Computed values

Ru2YB2 (I4/mmm, no. 139) by SevenNet-l3i5 (machine-learned potential) → volume 14.2 Å³ per atom
Mg5HgS4Te2 (R3, no. 146) by DFT-r2SCAN → volume 26.5 Å³ per atom
VAg3Se4 (P-43m, no. 215) by PET-MAD-S 1.6+D3(BJ) (machine-learned potential) → volume 28.8 Å³ per atom
ordered In0.5Al0.5P0.75As0.25 (P-4m2, no. 115), +1.5% [110] uniaxial strain by DFT-r2SCAN → volume 23.7 Å³ per atom